Simulation summary

## an O vacancy near the interface of orthorhombic Hf0.5Zr0.5O2(100) on amorphous SiO2, 4.4 Å into the amorphous SiO2 from interface 1, at a site bonded to 2 Si
HISS results
remark: one site in one model; shallow levels aren't counted
stable charge with the Fermi level at the VBM of orthorhombic Hf0.5Zr0.5O2: 2 e
stable charge with the Fermi level at the CBM of orthorhombic Hf0.5Zr0.5O2: 0.00 e

## vacant O site near the interface of orthorhombic-phase Hf0.5Zr0.5O2(100) on amorphous Al2O3, layer: amorphous Al2O3, distance from interface 1: 0.0 Å, bonded atoms: 2 Al + 1 Hf + 1 Zr
HSE results
remark: one site in one model; shallow levels aren't counted; a lower structure may be missing
stable charge with the Fermi level at the VBM of orthorhombic Hf0.5Zr0.5O2: 2 e
stable charge with the Fermi level at the CBM of orthorhombic Hf0.5Zr0.5O2: -1 e